DFT results

When ZrSnS4 in P-3m1 is calculated with r2SCAN, of the electrons alone, at long wavelengths, the birefringence Δn is 0.656 and the refractive index (RI) is 2.720.